First-principles data

La₂AsTe in R3̄m, +0.5% (112̄0) biaxial strain by HSE -> density of states within about 0.2 eV of the Fermi level 0.367 states/eV per atom, mean Fermi velocity 6.396 10⁵ m/s, energy relative to the unstrained cell 0.597 meV/atom, mean in-plane stress, positive in tension 0.592 GPa